- H_i in amorphous InGaZnO4 with a low mass density of 4.75 g/cm³, total charge -1, r(H–Ga) = 1.57 Å, r(H–In) = 2.28 Å, r(H···O) = 2.45 Å to the nearest O: DFT-r2SCAN (remark: a learned potential made the glass; this method's wavenumbers just missed their lab check) ω_max of H (harmonic) 1896 cm-1, QTAIM charge of H -0.42 e